bare anatase-phase TiO2 (101) substrate, Si atom (bonded to H and 3 N) of intact adsorbed SiH(NMe2)3, coverage 0.86 per nm² by r2SCAN ΔSCF on r2SCAN+rVV10 geometries (remark: not checked against measurements; at best metastable, as a reacted form is lower) => core-level Si 2p3/2 binding-energy shift (relative to Si bonded to H and 3 N in gaseous SiH(NMe2)3) 1.08 eV, initial-state part of the Si 2p3/2 shift (relative to Si bonded to H and 3 N in gaseous SiH(NMe2)3) 2.26 eV, final-state (screening) part of the Si 2p3/2 shift (relative to Si bonded to H and 3 N in gaseous SiH(NMe2)3) -1.18 eV